Task: estimate the r2SCAN result for Si2Ge2N4SO (space group Cm, #8) (2 + 2 superlattice).
Answer: hole mass (harmonic mean over directions) 1.950 m_e

Task: estimate the mBEEF result for Sr2SbBr (space group R-3m).
Answer: hole mass (harmonic mean over directions) 0.642 m_e

Q: What does TASK give for ordered MgSe0.5S0.5 (space group Pca21, #29) (2 + 2 superlattice) (remark: doubtful)?
A: The hole mass (harmonic mean over directions) is 0.940 m_e.

Task: estimate the SOGGA result for BaMgSbH (space group P4/nmm, #129).
Answer: hole mass (harmonic mean over directions) 0.355 m_e